Simulation summary

According to r2SCAN+rVV10, orthorhombic titanium monosilicide (110) on cubic HfW2(100) has a work of separation of 4.32 J/m², a shortest distance across of 2.35 Å and a contact potential of -0.03 eV.

According to r2SCAN+rVV10, tetragonal TiGa3(001) on tetragonal zirconium trialuminide (001) has a work of separation of 2.76 J/m², a shortest distance across of 2.59 Å and a contact potential of 0.23 eV.

At the r2SCAN+rVV10 level, osmium(0001)/Ti-terminated pentatitanium trisilicide (10−11) (Mn5Si3 type) (remark: this method failed its lab check) shows a work of separation of 4.91 J/m², a work of adhesion (at most twice the metal's surface energy) of 4.91 J/m² and a contact angle of 70 degrees.

At the r2SCAN+rVV10 level, tetragonal manganese aluminum (201) on hexagonal boron nitride (0001) (remark: this method failed a lab check: work of separation) shows a work of separation of 0.37 J/m².

According to r2SCAN+rVV10, Ibam SiS2(110) on R-3m CuCrO2(11-20) has a work of separation of 0.47 J/m², a shortest distance across of 2.46 Å and an interface dipole of -0.57 eV.

At the r2SCAN+rVV10 level, monoclinic tantalum diarsenide (20-1) on tetragonal palladium(II) selenide (100) (remark: this method failed a lab check: work of separation) shows a work of separation of 1.50 J/m².

According to r2SCAN+rVV10, tetragonal InGaAs2(112) [zincblende (110)] on tetragonal AlInAs2(100) [zincblende (110)], lattice match 3 has a work of separation of 1.68 J/m², a shortest distance across of 2.46 Å and an interface dipole of -0.12 eV.

At the r2SCAN+rVV10 level, hexagonal Hf5Al3N(10-10) on double perovskite tricalcium tungstate (010) (remark: this method failed a lab check: work of separation) shows a work of separation of 2.14 J/m².